First-principles data

When Al (Fm-3m) ((001)[100] shear loading, all other σ_ij = 0) is calculated with DFT (r2SCAN), the change in volume when sheared to 1.4% strain is 0.0 %, the change in volume when sheared to 3.5% strain is 0.1 %, the change in volume when sheared to 7% strain is 0.5 %, the change in volume when sheared to 10.5% strain is 1.2 % and the change in volume when sheared to 14% strain is 1.9 %. We ran vdW-DF2 on tBuNH2 adsorbed on Ru(0001), with a quarter layer of O in hcp hollows (2×2) (coverage 0.99 per nm², intact) and found that its length of the shortest adsorbate-to-surface N-Ru bond is 2.38 Å. We ran HISS on a Si vacancy with added 4 H near the interface of nitrided SiO2 on 4H-SiC(11-20) (site 2.2 Å into 4H-SiC from slab interface 1) (remark: one site in one model; shallow levels aren't counted) and found that its q (stable for all E_F in the 4H-SiC gap) is 0.00 e. When oxygen interstitial close to the amorphous HfO2/amorphous InGaZn4O7 interface (2.8 Å into the amorphous InGaZn4O7 from interface 1, bonded to 1 In + 1 O + 1 Zn at charge +1, bonded to 1 Ga + 3 Zn at charge -2, Fermi level at the VBM of amorphous InGaZn4O7, against O2 molecules) is calculated with HISS (remark: one site in one model; the defect moves or rebonds away from this site; its depth differs with its charge; not checked against measurements), the E_f (q = -1) is 3.54 eV.